Calculated properties

Crystal & Space group & Method & Remark & Result \\
\hline
BaCu$_2$GaS$_4$ & No. 121 & DFT (r2SCAN) & - & elastic tensor component C$_{11}$ 100 GPa; elastic tensor component C$_{12}$ 73.3 GPa; elastic tensor component C$_{13}$ 44.7 GPa; elastic tensor component C$_{33}$ 68.8 GPa; elastic tensor component C$_{44}$ 23.9 GPa; elastic tensor component C$_{66}$ 34.1 GPa \\
V$_2$PdPt$_3$ & No. 25 & DFT (r2SCAN) & - & elastic tensor component C$_{44}$ 146 GPa; elastic tensor component C$_{55}$ 67.4 GPa; elastic tensor component C$_{66}$ 143 GPa \\
ZrCuGa & No. 194 & DFT (r2SCAN) & - & elastic tensor component C$_{11}$ 248 GPa; elastic tensor component C$_{12}$ 81.6 GPa; elastic tensor component C$_{13}$ 94.7 GPa; elastic tensor component C$_{33}$ 164 GPa; elastic tensor component C$_{44}$ 82.9 GPa \\
CoFeRhS$_4$ & No. 91 & DFT (r2SCAN) & - & elastic tensor component C$_{11}$ 142 GPa; elastic tensor component C$_{12}$ 57.5 GPa; elastic tensor component C$_{13}$ 58.7 GPa; elastic tensor component C$_{33}$ 143 GPa; elastic tensor component C$_{44}$ 46.1 GPa; elastic tensor component C$_{66}$ 42.8 GPa \\
Sr$_2$Ni$_2$Sn$_2$N & No. 12 & DFT (r2SCAN) & - & elastic tensor component C$_{11}$ 59.8 GPa; elastic tensor component C$_{12}$ 40.6 GPa; elastic tensor component C$_{13}$ 31.8 GPa; elastic tensor component C$_{22}$ 104 GPa; elastic tensor component C$_{23}$ 55.7 GPa; elastic tensor component C$_{33}$ 92.4 GPa \\
Ca$_2$Pd$_2$Cu & No. 71 & DFT (r2SCAN) & - & elastic tensor component C$_{44}$ 20.5 GPa; elastic tensor component C$_{55}$ 20.6 GPa; elastic tensor component C$_{66}$ 45.2 GPa \\
CuTeF$_6$ & No. 2 & DFT (r2SCAN) & - & elastic tensor component C$_{24}$ -9.2 GPa; elastic tensor component C$_{25}$ -0.8 GPa; elastic tensor component C$_{26}$ -4.0 GPa; elastic tensor component C$_{34}$ 8.7 GPa; elastic tensor component C$_{35}$ -2.9 GPa; elastic tensor component C$_{36}$ -4.5 GPa \\
ZnRh5B2 & Immm, no. 71 & DFT (r2SCAN) & - & elastic tensor component C$_{11}$ 300 GPa; elastic tensor component C$_{12}$ 154 GPa; elastic tensor component C$_{13}$ 200 GPa; elastic tensor component C$_{22}$ 406 GPa; elastic tensor component C$_{23}$ 177 GPa; elastic tensor component C$_{33}$ 306 GPa \\
Ti$_2$Ta$_2$Ir & No. 139 & DFT (r2SCAN) & - & elastic tensor component C$_{11}$ 230 GPa; elastic tensor component C$_{12}$ 202 GPa; elastic tensor component C$_{13}$ 159 GPa; elastic tensor component C$_{33}$ 244 GPa; elastic tensor component C$_{44}$ 99.7 GPa; elastic tensor component C$_{66}$ 76.6 GPa \\
LaPd$_3$Pt$_2$ & No. 191 & DFT (r2SCAN) & - & elastic tensor component C$_{11}$ 215 GPa; elastic tensor component C$_{12}$ 128 GPa; elastic tensor component C$_{13}$ 114 GPa; elastic tensor component C$_{33}$ 288 GPa; elastic tensor component C$_{44}$ 62.6 GPa \\
Y$_2$CoPd & No. 123 & DFT (r2SCAN) & - & elastic tensor component C$_{11}$ 152 GPa; elastic tensor component C$_{12}$ 56.0 GPa; elastic tensor component C$_{13}$ 51.8 GPa; elastic tensor component C$_{33}$ 152 GPa; elastic tensor component C$_{44}$ 36.5 GPa; elastic tensor component C$_{66}$ 42.0 GPa \\
SrBi$_2$ & No. 11 & r2SCAN+rVV10 & - & elastic tensor component C$_{46}$ 0.5 GPa \\
Tl6Si2O7 & P-3 & DFT (r2SCAN) & - & elastic tensor component C$_{11}$ 33.5 GPa; elastic tensor component C$_{12}$ 9.6 GPa; elastic tensor component C$_{13}$ 15.7 GPa; elastic tensor component C$_{33}$ 41.9 GPa; elastic tensor component C$_{44}$ 14.5 GPa; elastic tensor component C$_{14}$ 0.4 GPa \\
Ti$_3$RhIrIn$_3$ & No. 174 & DFT (r2SCAN) & - & elastic tensor component C$_{11}$ 241 GPa; elastic tensor component C$_{12}$ 115 GPa; elastic tensor component C$_{13}$ 84.7 GPa; elastic tensor component C$_{33}$ 233 GPa; elastic tensor component C$_{44}$ 70.3 GPa \\
BaGa$_4$Sb$_2$O$_{12}$ & No. 87 & DFT (r2SCAN) & - & elastic tensor component C$_{16}$ -31.8 GPa \\
(NH$_4$)$_2$TiP$_4$O$_{13}$ & No. 2 & r2SCAN+rVV10 & - & elastic tensor component C$_{44}$ 18.6 GPa; elastic tensor component C$_{55}$ 18.7 GPa; elastic tensor component C$_{66}$ 33.3 GPa; elastic tensor component C$_{14}$ 7.4 GPa; elastic tensor component C$_{15}$ -10.8 GPa; elastic tensor component C$_{16}$ -11.2 GPa \\
Sr$_2$Ru$_2$BP$_2$ & No. 12 & DFT (r2SCAN) & - & elastic tensor component C$_{44}$ 43.0 GPa; elastic tensor component C$_{55}$ 42.5 GPa; elastic tensor component C$_{66}$ 37.9 GPa; elastic tensor component C$_{15}$ 5.9 GPa; elastic tensor component C$_{25}$ 15.8 GPa; elastic tensor component C$_{35}$ -11.7 GPa \\
NaCrW2O8 & P2/c & r2SCAN+U & - & elastic tensor component C$_{46}$ -17.7 GPa \\
Sr2YCu2CoO7 & Ima2 & r2SCAN+U & - & elastic tensor component C$_{44}$ 67.2 GPa; elastic tensor component C$_{55}$ 49.6 GPa; elastic tensor component C$_{66}$ 51.0 GPa \\
Ti$_2$Rh & No. 139 & DFT (r2SCAN) & - & elastic tensor component C$_{11}$ 311 GPa; elastic tensor component C$_{12}$ 108 GPa; elastic tensor component C$_{13}$ 121 GPa; elastic tensor component C$_{33}$ 250 GPa; elastic tensor component C$_{44}$ 101 GPa; elastic tensor component C$_{66}$ 82.0 GPa \\
Bi2Ge2O7 & C2/m & DFT (r2SCAN) & elastically unstable & elastic tensor component C$_{46}$ 32.2 GPa \\
Ca$_3$MgGa$_3$ & No. 63 & DFT (r2SCAN) & - & elastic tensor component C$_{11}$ 71.6 GPa; elastic tensor component C$_{12}$ 29.7 GPa; elastic tensor component C$_{13}$ 30.3 GPa; elastic tensor component C$_{22}$ 61.6 GPa; elastic tensor component C$_{23}$ 26.5 GPa; elastic tensor component C$_{33}$ 66.5 GPa \\
Ca2CrRuO6 & C2/m & r2SCAN+U & - & elastic tensor component C$_{11}$ 310 GPa; elastic tensor component C$_{12}$ 105 GPa; elastic tensor component C$_{13}$ 148 GPa; elastic tensor component C$_{22}$ 308 GPa; elastic tensor component C$_{23}$ 120 GPa; elastic tensor component C$_{33}$ 311 GPa \\
Ba$_3$SeS$_2$ & No. 71 & r2SCAN+rVV10 & - & elastic tensor component C$_{44}$ 17.6 GPa; elastic tensor component C$_{55}$ 43.0 GPa; elastic tensor component C$_{66}$ 17.7 GPa \\
Zr$_3$Si & No. 139 & DFT (r2SCAN) & elastically unstable & elastic tensor component C$_{11}$ 134 GPa; elastic tensor component C$_{12}$ 136 GPa; elastic tensor component C$_{13}$ 69.3 GPa; elastic tensor component C$_{33}$ 163 GPa; elastic tensor component C$_{44}$ 63.3 GPa; elastic tensor component C$_{66}$ 92.7 GPa \\
Au$_3$VSe$_4$ & No. 215 & r2SCAN+rVV10 & - & elastic tensor component C$_{11}$ 62.2 GPa; elastic tensor component C$_{12}$ 22.4 GPa; elastic tensor component C$_{44}$ 11.4 GPa \\
LaRu$_2$Al$_5$ & No. 71 & DFT (r2SCAN) & - & elastic tensor component C$_{44}$ 48.5 GPa; elastic tensor component C$_{55}$ 30.1 GPa; elastic tensor component C$_{66}$ 65.8 GPa \\
Th$_7$Ni$_3$ & No. 186 & DFT (r2SCAN) & - & elastic tensor component C$_{11}$ 112 GPa; elastic tensor component C$_{12}$ 59.7 GPa; elastic tensor component C$_{13}$ 51.9 GPa; elastic tensor component C$_{33}$ 120 GPa; elastic tensor component C$_{44}$ 28.2 GPa \\
Ba$_4$SrCa$_2$ & No. 166 & DFT (r2SCAN) & - & elastic tensor component C$_{11}$ 23.2 GPa; elastic tensor component C$_{12}$ 5.5 GPa; elastic tensor component C$_{13}$ 3.1 GPa; elastic tensor component C$_{33}$ 27.5 GPa; elastic tensor component C$_{44}$ 6.1 GPa; elastic tensor component C$_{14}$ 3.9 GPa \\
Ca$_4$LaO(BO$_3$)$_3$ & No. 8 & DFT (r2SCAN) & - & elastic tensor component C$_{46}$ 6.6 GPa \\
Rh7Si & Fm-3m & DFT (r2SCAN) & - & elastic tensor component C$_{11}$ 409 GPa; elastic tensor component C$_{12}$ 207 GPa; elastic tensor component C$_{44}$ 180 GPa \\
SrLaPd$_4$Ge$_4$ & No. 123 & DFT (r2SCAN) & - & elastic tensor component C$_{11}$ 163 GPa; elastic tensor component C$_{12}$ 53.2 GPa; elastic tensor component C$_{13}$ 79.0 GPa; elastic tensor component C$_{33}$ 136 GPa; elastic tensor component C$_{44}$ 44.9 GPa; elastic tensor component C$_{66}$ 28.8 GPa \\